DFT results

layered hexagonal GaN co-doped with 37.5 cat% Zn and 12.5 cat% W, held flat, stress-free, Ga24Zn18W6N48 SQS supercell, one configuration; r2SCAN+rVV10 (remark: an electronic state is unsure); effective coordination number (ECN) of Ga: 3.7; average bond length of Ga: 1.952 angstrom; effective coordination number (ECN) of Zn: 3.5; average bond length of Zn: 2.008 angstrom; effective coordination number (ECN) of W: 4.0; average bond length of W: 1.911 angstrom
GaN in the NaCl (B1) structure containing 4.17% beryllium and 4.17% silicon on the metal sites, stress-free, Ga44Be2Si2N48 SQS supercell, one configuration; r2SCAN+rVV10; effective coordination number (ECN) of Ga: 5.9; average bond length of Ga: 2.097 angstrom; effective coordination number (ECN) of Si: 5.9; average bond length of Si: 1.949 angstrom; effective coordination number (ECN) of Be: 3.0; average bond length of Be: 1.729 angstrom
cubic zinc-blende GaN with 12.5% of the cations substituted by Li and 12.5% by Ta, stress-free, Ga36Li6Ta6N48 SQS supercell, one configuration; r2SCAN+rVV10; effective coordination number (ECN) of Ga: 3.8; average bond length of Ga: 1.942 angstrom; effective coordination number (ECN) of Ta: 3.9; average bond length of Ta: 1.938 angstrom; effective coordination number (ECN) of Li: 3.8; average bond length of Li: 2.036 angstrom
wurtzite GaN co-doped with Mg (12.5% of cation sites) and Sn (12.5% of cation sites), stress-free, Ga36Mg6Sn6N48 SQS supercell, one configuration; r2SCAN+rVV10; effective coordination number (ECN) of Ga: 3.9; average bond length of Ga: 1.951 angstrom; effective coordination number (ECN) of Sn: 4.0; average bond length of Sn: 2.052 angstrom; effective coordination number (ECN) of Mg: 4.0; average bond length of Mg: 2.051 angstrom